DD-RSH-CAM gives a Te atom occupying a P lattice site in GaAl3P4 in No. 215 (chemically ordered alloy) (remark: a further charge may be stable; this method missed its lab check) a maximum stable charge state, q_max of 1 e and a lowest value of q among the stable charge states of 0.00 e.